Calculated properties

Calculations on the CuIn2PS2 (100) surface in I-4m2, No. 119 (CuIn2PS2 termination above CuIn2PS2) with DFT-r2SCAN yield a tensile surface stress averaged over directions of 0.3 N/m. Calculations on the (001) surface of NaAuIn2 in Cmcm (ending in half a plane of NaAu over In) with DFT-r2SCAN yield a tensile surface stress averaged over directions of 0.5 N/m. Calculations on the GaV2O5 (01-1) surface in P-1, No. 2 (Ga termination above half a layer of O, O and V) with DFT-r2SCAN yield a tensile surface stress averaged over directions of -0.5 N/m. With DFT-r2SCAN, we obtain for the Li2EuGeS4 (110) surface in I-42m, No. 121 (half a layer of Li termination above S) a tensile surface stress averaged over directions of 0.3 N/m. Calculations on the Zr6In2N (110) surface in Fm-3m, No. 225 (half a layer of Zr termination above Zr2In2N) with DFT-r2SCAN yield a tensile surface stress averaged over directions of 1.4 N/m. Calculations on the Ag2SnSe3 (010) surface in Imm2, No. 44 (AgSe termination above SnSe) with r2SCAN+rVV10 yield a tensile surface stress averaged over directions of -0.2 N/m. Calculations on the Pt3Ga (001) surface in I4/mcm, No. 140 (half a layer of Pt termination above PtGa) with DFT-r2SCAN yield a tensile surface stress averaged over directions of 1.5 N/m. Calculations on the BaPr2MnS5 (101) surface in I4/mcm, No. 140 (half a layer of S termination above S and Pr) with DFT-r2SCAN (remark: 4f levels left out) yield a tensile surface stress averaged over directions of 0.3 N/m. Calculations on the (100) surface of Ti3NbO8 in P2/m (ending in half a plane of O over half a plane of Ti, half a plane of O and O) with r2SCAN+U yield a tensile surface stress averaged over directions of -0.1 N/m. With r2SCAN+rVV10, we obtain for the alpha-lanthanum sesquisulfide (101) surface (La (out of LaS) termination above S (out of LaS) and S) a tensile surface stress averaged over directions of 0.0 N/m. With r2SCAN+rVV10, we obtain for the 1T-nickel ditelluride (01-11) surface in P-3m1, No. 164 (Te termination above Ni) a tensile surface stress averaged over directions of 0.2 N/m. Calculations on the IrSiTe (001) surface in P2_1/c, No. 14 (Te termination above Si) with DFT-r2SCAN yield a tensile surface stress averaged over directions of 0.1 N/m. With r2SCAN+rVV10, we obtain for the TeSe2 (100) surface in C2, No. 5 (Se termination above Te) a tensile surface stress averaged over directions of 0.4 N/m. With DFT-r2SCAN, we obtain for the (210) surface of ZrNbP in Pnma (ending in P over Zr) a tensile surface stress averaged over directions of 2.0 N/m. With DFT-r2SCAN, we obtain for the Ni4Ir3 (103) surface in I4/mmm, No. 139 (Ni termination above Ni and Ir) a tensile surface stress averaged over directions of 2.2 N/m. Calculations on the Y3Pd (100) surface in Pnma, No. 62 (2 Y termination above Pd) with DFT-r2SCAN yield a tensile surface stress averaged over directions of 1.5 N/m.